Computed values

| formula | symmetry | system | functional | remark | result |
|---|---|---|---|---|---|
| orthorhombic GeSi2O6 | C222, #21 | - | PBEsol | doubtful | harmonic average of the effective mass of holes over crystal directions 3.402 m0 |
| trigonal MoHfN2 | P-3m1, #164 | - | LDA | - | lattice parameter along the a axis 2.902 Å; lattice parameter c 5.725 Å; crystal density 12.03 g/cm3; mean nearest-neighbor separation 2.187 Å |
| orthorhombic Sn6SSe5 | Amm2, #38 | (001) in-plane biaxial strain of -1% | rev-vdW-DF2 | - | lattice parameter along the a axis 12.62 Å; b lattice parameter 4.189 Å; lattice parameter c 11.78 Å; crystal density 6.074 g/cm3; mean nearest-neighbor separation 2.731 Å; d_min(Sn–first shell) 2.616 Å |
| trigonal ordered SnSe1.25S0.75 | P3m1, #156 | - | optB88-vdW | doubtful: it includes the strain energy of another functional's geometry | configurational energy relative to the ordered Cm structure containing 58% unlike pairs 3.348 meV atom⁻¹ |
| tetragonal Cu2ScPS2 | I4/mmm, #139 | - | MACE-MPA-0 (machine-learned potential) | - | minimum optical phonon frequency ω_min at the Γ point (imaginary modes negative) 17.05 cm⁻¹ |
| cubic AlYLa2O6 | Fm-3m, #225 | - | PBEsol | - | crystal density 6.366 g/cm3; mean nearest-neighbor separation 2.083 Å; lattice parameter along the a axis 7.994 Å; mean distance between the yttrium site and the 6 closest atoms 2.135 Å |
| BiSbTe3 | - | 2D sheet, +4.5% in-plane biaxial strain | HSE06 | doubtful | E_vac − E_CBM 4.97 eV |
| rhombohedral In3AgO2 | R-3m, #166 | - | PBEsol | - | formation energy from the elements -0.32 eV per atom |
| trigonal Ge5Si | P-3m1, #164 | - | r²SCAN | - | lattice parameter along the a axis 3.963 Å; lattice parameter c 19.64 Å; crystal density 4.864 g/cm3; mean nearest-neighbor separation 2.426 Å; d_min(Si–first shell) 2.412 Å; largest Si–ligand distance in the first coordination shell 2.419 Å |
| tetragonal CdBeSi2P4 | I-4, #82 | under an applied pressure of 12 GPa | PET-OMat-S (machine-learned potential) | - | volume 17.1 Å^3/atom |
| RuMn3Te8 | R-3 | - | PBE | - | magnetization M 0.28 μB/atom |
| orthorhombic lithium metatitanate | Immm, #71 | strained +1.12% in shear between [001] and [100] | PBEsol | without LO-TO splitting | highest-frequency Γ mode without LO–TO splitting 617 cm⁻¹ |
| InVCSn | P3m1 | - | PBEsol | - | density of states within about 0.2 eV of the Fermi energy 0.696 states/eV per atom; average vF 2.741 10⁵ m/s; spin polarization P close to the Fermi level 38.65 %; largest single-site spin moment (m_max) 0.574 μ_B |
| trigonal ordered Mg0.5Zn0.5O | P3m1, #156 | ε_[0001] = +1.6%, uniaxial | PBE | - | strain averaged over the two transverse directions -0.469 % |
| rhombohedral ordered Sn0.3Ge0.4Si0.3 | R3m, #160 | strained +3.6% in shear between [1-100] and [0001] | GFN1-xTB (tight binding) | - | total energy per atom referenced to zero strain 2.248 meV atom⁻¹; σ_shear 0.769 GPa |
| orthorhombic ReVMo2S8 | Pmm2, #25 | (010) in-plane biaxial strain of +3% | r²SCAN | - | calculated bandgap energy 0.00 eV |